Crystal, Symmetry, Method, Enthalpy of mixing ΔH_mix from the I212121 end members AgGaSeTe and AgGaSTe [meV per atom]
Ag2Ga2SeSTe2, C2, LDA, -1.387